Computed values

ordered Zr0.5Ti0.5N (I41/amd); rVV10; mean density of states in a window of roughly ±0.4 eV centred on EF 0.443 states/eV per atom
YbFe4Ge2 (P42/mnm); GGA-PBEsol (remark: doubtful); mean density of states in a window of roughly ±0.4 eV centred on EF 2.093 states/eV per atom
Mn4InCo7Si4 (Amm2), middle pair; r²SCAN; mean density of states in a window of roughly ±0.4 eV centred on EF 0.288 states/eV per atom; spin polarization P close to the Fermi level 31.44 %; total magnetization of the cell 44.04 μ_B; largest single-site spin moment (m_max) 3.437 μ_B
Mg3RhZn8 (Cm), V_Zn^{0} center (site 2 of 4), cell size N_atoms = 36; r²SCAN; mean density of states in a window of roughly ±0.4 eV centred on EF 0.226 states/eV per atom